Simulation summary

V₂SbO₆ (P4₂/mnm) / r²SCAN+U (remark: the magnetic order is undecided) / largest atomic moment: 1.46 μB / magnetisation: 0.00 T / lead of parallel spins over the best other order: -1 meV per magnetic atom
KNa2Be3Sb3 (P3m1) / HSEsol / volume: 24.2 Å³/atom
YPb2 (Cmcm), (021) surface / r²SCAN / surface energy: 0.74 J/m2
cesium samarium copper selenide CsSm₂CuSe₄ (Cmcm) / GGA-PBE / density: 5.86 g/cm³ / energy above competing phases: -9 meV/atom
Fe8N7 (P-42m) / r²SCAN / volume: 11.1 Å³/atom
CsBSe₃ (Cc) / r²SCAN+rVV10 / density: 4.44 g/cm³ / energy above competing phases: 6 meV/atom / cohesive energy: 3.74 eV/atom
radium platinum oxide RaPtO₃ (P6₃mc) / the learned potential PET-MAD / height above the crystal of the lowest other structure found, in a learned potential at its own relaxed structures: 0.0 meV per atom
B2 ScCu (Pm3̄m) / r²SCAN / density: 5.32 g/cm³ / energy above competing phases: -44 meV/atom / cohesive energy: 4.23 eV/atom / states at Fermi level: 0.62 per eV per atom
intermetallic ZrCu₄Cd (F4̄3m) / r²SCAN / net magnetic moment: 0.00 μB/atom
Li₂(BF₄)F (I4₁/amd) / r²SCAN / volume: 9.9 Å³/atom
intermetallic Yb₃Ga₄Al₅ (P4/mmm) / r²SCAN / volume: 18.4 Å³/atom
ZnGa4TcTe8 (P-4) / r²SCAN+rVV10 / lead of the lowest order, collinear or not, over parallel spins: 75 meV per magnetic atom
TlSbS₂ (C2/c) / r²SCAN+rVV10 / formation energy: -0.40 eV/atom
CsHgSF (P1̄) / HSE / theoretical least direct gap: 3.70 eV / density: 4.79 g/cm³
lithium gallium selenide LiGaSe₂ (P4₁2₁2) / r²SCAN+rVV10 / formation energy: -0.99 eV/atom
manganese nickel platinum arsenide Mn₃Ni₂PtAs₃ (I4̄m2) / r²SCAN / largest atomic moment: 3.82 μB / magnetisation: 1.00 T / size of the spin polarisation at Fermi level: 68 % / lead of parallel spins over the best other order: 47 meV per magnetic atom
intermetallic LiTbMgCd₄ (I4̄m2) / r²SCAN / volume: 21.4 Å³/atom
strontium manganese oxide SrMnO₂ (P6₃mc) / r²SCAN / largest atomic moment: 3.79 μB / magnetisation: 0.00 T / lead of parallel spins over the best other order: -59 meV per magnetic atom
BiGaTeO₆ (P312) / r²SCAN / volume: 12.8 Å³/atom
CdB₂O₄ (P2₁/c) / HSE / theoretical least direct gap: 5.16 eV
magnesium vanadium oxide MgVO₃ (P1̄) / GGA-PBE / largest atomic moment: 0.74 μB / magnetisation: 0.23 T / size of the spin polarisation at Fermi level: 100 % / lead of parallel spins over the best other order: 3 meV per magnetic atom
Mn₂SbF (P4/mmm) / r²SCAN+rVV10 / net magnetic moment: 0.00 μB/atom
cesium potassium vanadium fluoride Cs₃K₂V₃F₁₁ (C2/m) / r²SCAN+U / density: 4.00 g/cm³
sodium manganese chloride NaMnCl₄ (Fdd2) / r²SCAN+U / volume: 24.3 Å³/atom